Computed values

Calculations on NaKTe (space group F-43m, cubic) with SevenNet-0 (machine-learned potential) yield a softest optical mode frequency at q = 0 (negative if unstable) of 91.30 cm-1.
With r²SCAN+rVV10, we obtain for Nb4Rh4Bi3Sb (space group P-43m) a formation energy per atom of -0.20 eV atom⁻¹.